LaV2Ag (Cmmm) by DFT (r2SCAN) -> largest atom-resolved magnetic moment 2.16 μ_B, saturation magnetization 0.00 T, absolute value of the spin polarization at E_F 0.00 %
TlVF3 (P63/mmc) by DFT (r2SCAN) -> largest atom-resolved magnetic moment 2.15 μ_B, saturation magnetization 0.00 T, E(lowest non-FM order) − E(FM) -130.6 meV per magnetic atom
Ni2Sc2O5 (P21/c) by r2SCAN+U -> largest atom-resolved magnetic moment 1.68 μ_B, saturation magnetization 0.00 T, E(lowest non-FM order) − E(FM) -51 meV per magnetic atom
FeTe (C2/m) by r2SCAN+rVV10 (remark: the magnetic order is undecided) -> largest atom-resolved magnetic moment 2.92 μ_B, saturation magnetization 0.71 T, absolute value of the spin polarization at E_F 15 %; vs experiment: FeTe (P4/nmm): ordered moment = 2 μB (for Fe)
ScFe2GeC (Cmcm) by DFT (PBEsol) (remark: the magnetic order is undecided) -> largest atom-resolved magnetic moment 0.53 μ_B, saturation magnetization 0.00 T, absolute value of the spin polarization at E_F 0.00 %, E(lowest non-FM order) − E(FM) -3 meV per magnetic atom
Mg7VO8 (R-3m) by r2SCAN+U -> largest atom-resolved magnetic moment 2.17 μ_B, saturation magnetization 0.00 T, E(lowest non-FM order) − E(FM) -291 meV per magnetic atom
Co3Ni3C (P-3m1) by DFT (r2SCAN) (remark: the magnetic order is undecided) -> largest atom-resolved magnetic moment 2.00 μ_B, saturation magnetization 1.20 T, absolute value of the spin polarization at E_F 69 %, E(lowest non-FM order) − E(FM) 1 meV per magnetic atom
K3Mn5Al2Ge2O18 (C2/m) by r2SCAN+rVV10 (remark: the magnetic order is undecided) -> largest atom-resolved magnetic moment 3.19 μ_B, saturation magnetization 0.14 T, E(lowest non-FM order) − E(FM) -18 meV per magnetic atom